First-principles data

When cubic Mg2Ni in Fm-3m is calculated with LDA (remark: without LO-TO splitting), the maximum zone-center phonon frequency (no LO-TO splitting) is 270 cm^-1.

We ran PET-OMat-S+D3(BJ) (machine-learned potential) on MgCd4SeTe4 in R3m (remark: without LO-TO splitting) and found that its maximum zone-center phonon frequency (no LO-TO splitting) is 272 cm^-1.